Calculated properties

| compound | system | theory | remark | energy of the heaped or upright form less the flat-lying form [eV] |
|---|---|---|---|---|
| a 2-atom Zn cluster on bare TiN(111), ending in Ti | unreacted with the surface | GGA-PBEsol | the same calculation in r2SCAN+rVV10 missed its lab check; the program warned about an electronic state; the slab's magnetism may be an artefact | 1.41 |
| Ir_3 on clean MgO(100) | unreacted with the surface | r2SCAN+rVV10 | this method missed its lab check | -0.68 |
| Sb2 cluster adsorbed on the clean (1̄11) surface of monoclinic HfO₂ | unreacted with the surface | HSE06+D3(BJ)//r2SCAN+rVV10 | the same calculation in r2SCAN+rVV10 missed its lab check; the heaped form may be barely stable, or a saddle | 0.99 |
| a 5-atom Ag cluster on Si(100)-(2×1), with one H on each dimer atom | unreacted with the surface | GGA-PBEsol | the same calculation in r2SCAN+rVV10 missed its lab check | 0.49 |
| Mo_3/α-cristobalite SiO₂(101) with 4.9 single Si–OH groups per nm² | unreacted with the surface | r2SCAN+rVV10 | this method missed its lab check; rests on an intact structure that is metastable against reacting with the surface; the flat form isn't level | 0.13 |
| Au4 cluster on W(110) | unreacted with the surface | r2SCAN+rVV10 | this method missed its lab check; a larger cell may hold a lower, longer shape | 0.81 |
| Al_5/ML-WSe₂ (ML = monolayer) | unreacted with the surface | rev-vdW-DF2 | the same calculation in r2SCAN+rVV10 missed its lab check | -0.16 |
| clean Ta-terminated θ-TaN(0001) surface with an adsorbed Cu_4 cluster | unreacted with the surface | r2SCAN+rVV10 | this method missed its lab check; the slab's magnetism may be an artefact | 1.45 |
| Cu3 cluster on Ir(111) | unreacted with the surface | r2SCAN+rVV10 | this method missed its lab check | 1.54 |
| Mo_3/ML-MoSe₂ (ML = monolayer) | unreacted with the surface | r2SCAN+rVV10 | this method missed its lab check; rests on an intact structure that is metastable against reacting with the surface; the flat form isn't level | 0.09 |
| W_2 cluster on uncovered β-Si₃N₄(0001) | unreacted with the surface | HSE06+D3(BJ)//r2SCAN+rVV10 | the same calculation in r2SCAN+rVV10 missed its lab check; an atom lies within the surface; rests on an intact structure that is metastable against reacting with the surface; the surface is metastable, as it has a lower form; the flat form isn't level | 0.10 |
| Rh_6 cluster on Ru(0001) with a 1/4 ML (2×2) O overlayer in hcp hollow sites | unreacted with the surface | r2SCAN+rVV10 | this method missed its lab check; a larger cell may hold a lower, longer shape; rests on an intact structure that is metastable against reacting with the surface; the slab's magnetism may be an artefact | 1.22 |
| Ru_3 on clean TaC(100) | unreacted with the surface | RPBE | the same calculation in r2SCAN+rVV10 missed its lab check | 1.65 |
| a 2-atom W cluster on fluorinated α-Al2O3(0001), with 15.3 bridging F per nm² | unreacted with the surface | r2SCAN+rVV10 | this method missed its lab check; the flat form isn't level | 0.00 |
| a 6-atom Ag cluster on Cu(100) | unreacted with the surface | RPBE | the same calculation in r2SCAN+rVV10 missed its lab check; a larger cell may hold a lower, longer shape | 0.47 |
| cluster of 4 Ti atoms on freestanding single-layer MoS₂ with one S vacancy per 16 top-layer S sites | unreacted with the surface | rev-vdW-DF2 | the same calculation in r2SCAN+rVV10 missed its lab check; rests on an intact structure that is metastable against reacting with the surface; the flat form isn't level | 0.96 |
| Ag 5-mer on clean Ge(100) reconstructed p(2×2) with buckled dimers | unreacted with the surface | rev-vdW-DF2 | the same calculation in r2SCAN+rVV10 missed its lab check; may include a change of the surface itself; an atom lies within the surface | 0.51 |
| Al_4 supported on single-layer h-BN | unreacted with the surface | r2SCAN+rVV10 | this method missed its lab check | -0.04 |
| Sb_6 on tetragonal W₂N (β-Mo₂N type), clean (001) surface | unreacted with the surface | GGA-PBEsol | the same calculation in r2SCAN+rVV10 missed its lab check; the surface is metastable, as it has a lower form | 2.08 |
| Pd_4 on clean AlN(101̄0) | unreacted with the surface | HSE06+D3(BJ)//r2SCAN+rVV10 | the same calculation in r2SCAN+rVV10 missed its lab check | 0.37 |
| a 4-atom Ir cluster on monolayer WS2 | unreacted with the surface | HSE06+D3(BJ)//r2SCAN+rVV10 | the same calculation in r2SCAN+rVV10 missed its lab check | -0.67 |